First-principles data

Calculations on interstitial N at the coincidence interface of RuAl(110) with O-terminated α-quartz SiO2(0001) (one solute atom per 1.26 nm², matched at 10:6 surface cells, rotated by 0°, SiO2 strained by 1.1% and -1%) with DFT (PBEsol) (remark: not checked against measurements; an idealized interface, with no sites tried inside the SiO2; the partner has distorted; the interface was relaxed in a higher electronic state) yield a segregation energy from an interstitial site in bulk RuAl (negative if bound) (most stable site) of -1.38 eV.